Calculated properties

With PBE0-D3(BJ) on r²SCAN+rVV10 geometries, we obtain for one He atom in non-crystalline SiOCN with 11 atom % H (represented by Si₄₀O₄₀N₁₈C₁₀H₁₄) (remark: not checked against measurements; the glass is a bond-switching model) an E_sol (most stable site, vs. free gas, < 0 if bound, median of 5 cells) of -0.05 eV. Calculations on one H2 molecule in amorphous Si4O5N2 with rev-vdW-DF2 on r²SCAN+rVV10 geometries (remark: not checked against measurements; a learned potential made the glass) yield an E_sol (most stable site, vs. free gas, < 0 if bound, median of 5 cells) of -0.12 eV. Calculations on one HF molecule in hydrogenated amorphous silicon carbonitride (a-SiCN:H, 39 at.% H, Si₃₆N₂₂C₂₈H₅₄ cell) with r²SCAN on r²SCAN+rVV10 geometries (remark: not checked against measurements; the glass is a bond-switching model; for the intact gas, which may also react with the glass) yield an E_sol (most stable site, vs. free gas, < 0 if bound, median of 5 cells) of -0.66 eV. With rev-vdW-DF2 on r²SCAN+rVV10 geometries, we obtain for one triplet O2 molecule in amorphous SiO2 of low density (remark: not checked against measurements; the glass is a bond-switching model; the search can miss sites where the gas takes an electron or reacts) an E_sol (most stable site, vs. free gas, < 0 if bound, median of 5 cells) of -0.22 eV. Calculations on one He atom in amorphous SiO2 with one OH group to six Si (modelled as Si36O75H6) with r²SCAN on r²SCAN+rVV10 geometries (remark: not checked against measurements; the glass is a bond-switching model) yield an E_sol (most stable site, vs. free gas, < 0 if bound, median of 5 cells) of 0.00 eV. With r²SCAN on r²SCAN+rVV10 geometries, we obtain for one H2 molecule in amorphous silicon oxycarbide with 9% C and no H (modelled as Si42C10O64) (remark: not checked against measurements; the glass is a bond-switching model) an E_sol (most stable site, vs. free gas, < 0 if bound, median of 5 cells) of -0.04 eV. With PBE0-D3(BJ) on r²SCAN+rVV10 geometries, we obtain for one H2O molecule in amorphous-phase ZrO₂ (remark: not checked against measurements; a learned potential made the glass; for the intact gas, which may also react with the glass) an E_sol (most stable site, vs. free gas, < 0 if bound, median of 5 cells) of -0.86 eV. With rev-vdW-DF2 on r²SCAN+rVV10 geometries, we obtain for one H2O molecule in amorphous hydrogenated carbon (a-C:H) containing 36 at.% hydrogen (C₉₆H₅₄ model) (remark: not checked against measurements; the glass is a bond-switching model; for the intact gas, which may also react with the glass) an E_sol (most stable site, vs. free gas, < 0 if bound, median of 5 cells) of -0.46 eV. With rev-vdW-DF2 on r²SCAN+rVV10 geometries, we obtain for one Ne atom in amorphous Si2N2O (remark: not checked against measurements; a learned potential made the glass) an E_sol (most stable site, vs. free gas, < 0 if bound, median of 5 cells) of 0.01 eV. Calculations on one Ar atom in porous OSG (SiCOH) with CH3/Si = 2/3 (Si₂₇C₁₈O₄₅H₅₄ cell) with r²SCAN+rVV10 (remark: not checked against measurements; the glass is a bond-switching model) yield an E_sol (most stable site, vs. free gas, < 0 if bound, median of 5 cells) of -0.19 eV and an E_sol + ΔZPE (lowest-energy site, free-gas reference, negative if bound, median of 5 cells) of -0.18 eV. Calculations on one Ar atom in amorphous-phase AlN with r²SCAN+rVV10 (remark: not checked against measurements; a learned potential made the glass; in some cells counted from a lower form of the glass) yield an E_sol (most stable site, vs. free gas, < 0 if bound, median of 5 cells) of 2.74 eV and an E_sol + ΔZPE (lowest-energy site, free-gas reference, negative if bound, median of 5 cells) of 2.78 eV. With PBE0-D3(BJ) on r²SCAN+rVV10 geometries, we obtain for one HF molecule in hydrogenated amorphous silicon nitride (SiN:H) with 20% H (modelled as Si44N62H26) (remark: not checked against measurements; the glass is a bond-switching model; for the intact gas, which may also react with the glass) an E_sol (most stable site, vs. free gas, < 0 if bound, median of 5 cells) of -0.69 eV.